{"formula": "gas-phase reaction SeHMe → SeMe + H", "xc": "PBE0-D3(BJ)", "Se-H distance to the leaving ligand in the reactant [Å]": 1.466, "total Wiberg-Mayer bond order to the leaving ligand": 0.98, "relaxed force constant of the bond that breaks [N/m]": 346, "Bader charge on the leaving ligand in the reactant [e]": -0.11, "electronic dissociation energy to unrelaxed fragments [kJ/mol]": 335}